Computed values

r2SCAN+rVV10 run on MgSn2O3 (C2/m), two-dimensional (2D) nanosheet, 2-layer slab finished: ionization energy = 4.83 eV
RPBE run on CaAl2C2 (P2/m) (remark: doubtful: it includes the strain energy of another functional's geometry) finished: energy of formation = 0.16 eV/atom
PBE+D3(BJ) run on ordered WS1.75Te0.25 (P3m1), Bi(W) defect (site 2 of 4), dopant: Bi, 8.33% finished: lattice constant a = 3.261 Å, lattice constant c = 24.45 Å, mean distance from the doped site to its 6 nearest neighbours = 2.691 Å, change in volume per atom = 3.543 %
HSE run on ordered CsMgBr1.5I1.5 (Pm), Te(I) defect (site 1 of 3), dopant: Te, 16.7% finished: calculated widest gap near the Fermi level = 3.254 eV, calculated gap between filled and empty levels = 0.000 eV
PET-OMAD-S+D3(BJ) (machine-learned potential) run on ordered Hf0.25Zr0.75Se2 (P-3m1), two-dimensional (2D) nanosheet, 2-layer slab finished: cleavage energy = 0.78 J/m2
HSE06@PBE run on AlBN2 (Cm), C substituting for N (site 5 of 6), 1 in 18 (remark: doubtful) finished: calculated widest gap near the Fermi level = 1.581 eV, net spin moment of the cell = 1 μB
PW91 run on PtIn2 (Fm-3m) finished: density of states within about 0.4 eV of the Fermi level = 0.433 states/eV per atom
HSE06@PBE run on ordered BeCd0.5Zn0.5Te1.5Se0.5 (Cm), (010) facet, 4.1 Å slab finished: calculated band gap = 3.45 eV
DFT-LDA run on EuGe2-type CaSi2 (P-3m1), (11-20) surface, 5.8 Å film finished: work function = 4.23 eV
GGA-PBEsol run on HfZrTiSiO8 (Imm2) finished: density = 6.077 g/cm³, mean distance to the nearest neighbour = 1.877 Å, lattice constant a = 6.499 Å, lattice constant b = 6.566 Å, lattice constant c = 6.066 Å, mean distance from Ti to its 6 nearest neighbours = 1.974 Å
PET-OMat-S (machine-learned potential) run on marcasite-type FeSe2 (Pnnm), (010) facet, 8.7 Å slab finished: surface energy = 0.83 J/m2
GGA-PBEsol run on ordered InScSe1.5Te1.5 (Imm2) finished: volume = 27.4 Å³/atom
GGA-PBE run on HfW (Pm-3m), (110) facet, 9.3 Å slab (remark: doubtful: it includes the strain energy of another functional's geometry) finished: surface energy = 2.11 J/m2
GGA-PBEsol run on ZrTa (Cmmm) finished: energy of formation = 0.15 eV/atom
r²SCAN run on Co3Pd (Imm2), (100) facet, 6.4 Å slab finished: work function = 4.44 eV
GGA-PBE run on TiNb2CN2 (Imm2), (010) facet, 6.5 Å slab finished: density of states within about 0.2 eV of the Fermi level = 0.365 states/eV per atom
PBEsol+D3(BJ) run on ordered Ge0.5Si2.5N4 (Pm) finished: calculated widest gap near the Fermi level = 3.821 eV, calculated gap between filled and empty levels = 3.821 eV
DFT-LDA run on BiSbSe3 (R3m) finished: shear modulus (Hill average) = 29.29 GPa, Young's modulus (Hill average) = 72.91 GPa, elastic constant C11 = 100.8 GPa, elastic constant C12 = 28.41 GPa, elastic constant C13 = 30.88 GPa, elastic constant C33 = 58.71 GPa
rev-vdW-DF2 run on alpha-Ga2O3 (R-3c), (0001) surface, 11.2 Å film (remark: doubtful: it includes the strain energy of another functional's geometry) finished: surface energy = 1.30 J/m2
GGA-PBE run on ordered In0.5Ga1.5S3 (R3), Ge(In) defect, substituted fraction x = 1/4 (remark: doubtful) finished: net spin moment of the cell = 0.249 μB, largest spin moment on one atom = 0.038 μB
PBE+D3(BJ) run on monoclinic AgO, (001) facet, 10.7 Å slab finished: ionization energy = 5.78 eV
GGA-PBEsol run on ordered Sn0.5Ge0.5 (P63mc), (10-10) facet, H-passivated thin film, t = 7.5 Å finished: surface energy relative to the bulk and H2 molecules = 0.361 J/m²
HSE06@PBE run on Sn3ZnO4 (Pmm2), two-dimensional (2D) nanosheet, 2-layer slab finished: calculated band gap = 1.71 eV
GGA-PBEsol run on In2AlP3 (Cc), (010) surface, 6.1 Å film finished: ionization energy = 5.41 eV
GGA-PBEsol run on TiTaSi2 (Immm), (100) facet, 3.6 Å slab finished: work function = 3.84 eV
GGA-PBEsol run on Ta2AsP (Imm2) finished: volume = 16.3 Å³/atom
MACE-MPA-0+D3(BJ) (machine-learned potential) run on FeOCl-type HfNCl, neutral V(Cl) defect, vs. pure elements, 24 atoms/cell finished: defect formation energy = 3.54 eV
GGA-PBEsol run on CdZn2S2Se (Imm2), neutral Cd-on-Zn antisite (next to 4 S), 30-atom cell finished: mean outward shift of the defect site's first shell of neighbours = 0.166 Å, largest shift of a host atom = 0.178 Å
GGA-PBE run on WSiC2 (P3m1) finished: density of states within about 0.2 eV of the Fermi level = 0.271 states/eV per atom, mean Fermi velocity = 4.555 10⁵ m/s, shear modulus (Hill average) = 110.2 GPa, Young's modulus (Hill average) = 284.0 GPa, elastic constant C11 = 398.5 GPa, elastic constant C12 = 129.3 GPa
HSE run on Sb2Se2Te (R3m), sheet, 1 layer finished: calculated smallest direct gap = 1.312 eV
r²SCAN run on MgMn6Sn6 (P6/mmm) finished: volume = 19.3 Å³/atom
DFT-LDA run on Hf2CN (P4/mmm) finished: volume = 11.6 Å³/atom